amorphous HfO2 with 6.7 OH per nm², reaction O-[C3H9Si]* + InMe3 → O-InMe2* + [C3H9Si]Me (InMe3 = trimethylindium) at a full inhibitor layer of (dimethylamino)trimethylsilane (bound by SiMe3(NMe2) + H* → SiC3H9* + C2H7N; 2.5 per nm²), 1.19 nm² cell, gas at 10 Pa by transition-state theory on HSE06-D3(BJ)//r2SCAN+rVV10 (remark: not checked against measurements; from a constrained structure, not a true saddle; one patch of a glass that a learned potential made; with estimated vibrations) → log10 of the rate constant from the adsorbed state in s⁻¹ at 250 °C -5.0
clean (0001) surface of ruthenium, reaction NiCp2 → C10H9Ni* + H* (by C-H scission; NiCp2 = bis(cyclopentadienyl)nickel) at a full inhibitor layer of aniline (bound by aniline → C6H6N* + ½ H2; 1.9 per nm²), less one molecule per cell,, in-plane cell area 1.57 nm², pressure of the gas 10 Pa by transition-state theory on r2SCAN+rVV10 (remark: not checked against measurements; a higher saddle may lie on the way; assumes that the H is carried off; with estimated vibrations) → base-10 logarithm of the per-site net rate in s⁻¹ at 150 °C, assuming no competing reactions 4.3, base-10 logarithm of the per-site net rate in s⁻¹ at 250 °C, assuming no competing reactions 4.2, base-10 logarithm of the per-site net rate in s⁻¹ at 350 °C, assuming no competing reactions 4.2
amorphous SiO2 with 4.1×10¹⁴ OH/cm², reaction O-[C3H9Si]* + Ta(NtBu)(NMe2)3 → O-Ta(NtBu)(NMe2)2* + [C3H9Si]NMe2 (Ta(NtBu)(NMe2)3 = (tert-butylimido)tris(dimethylamido)tantalum) at a full inhibitor layer of (dimethylamino)trimethylsilane (bound by SiMe3(NMe2) + H* → SiC3H9* + C2H7N; 2.8 per nm²), 1.45 nm² supercell by optB88-vdW//r2SCAN+rVV10 (remark: not checked against measurements; one patch of a glass that a learned potential made; the slab has a lower form) → reaction energy to the adsorbed products, relative to the separated reactants 0.28 eV, reaction energy including product desorption, relative to the separated reactants -0.26 eV
bare TiN(100), reaction MoOCl4 → MoOCl3* + Cl* at a full inhibitor layer of butanethiol (bound by BuSH → C4H9S* + ½ H2; 5.6 per nm²), less one molecule per cell,, 1.78 nm² cell, gas at 10 Pa by transition-state theory on optB88-vdW//r2SCAN+rVV10 (remark: not checked against measurements; from a constrained structure, not a true saddle; the adsorbed precursor is ionized, so this holds only at about one per cell; the inhibitors move aside, over an unknown barrier; the reference layer relaxed to a lower form; the top may be a constrained point on the way into the layer; with estimated vibrations) → log10 of the rate constant from the adsorbed state in s⁻¹ at 400 °C 8.8
clean (110) surface of tungsten, reaction C5H14NSi* → CH2* + C4H12NSi* at a full inhibitor layer of (dimethylamino)trimethylsilane (bound by SiMe3(NMe2) → SiC5H14N* + ½ H2; 2.0 per nm²), 1.48 nm² supercell by transition-state theory on r2SCAN+rVV10 (remark: this method missed its lab check on layers' densities and losses; with estimated vibrations) → Arrhenius activation energy of the forward reaction at 250 °C 0.15 eV, common logarithm of the preexponential factor (in s⁻¹) of the forward rate constant at 250 °C 12.5, log10(kf/s⁻¹) at 250 °C 11.0, log10 of the forward rate per site in s⁻¹ at 250 °C, ignoring the reverse reaction 11.0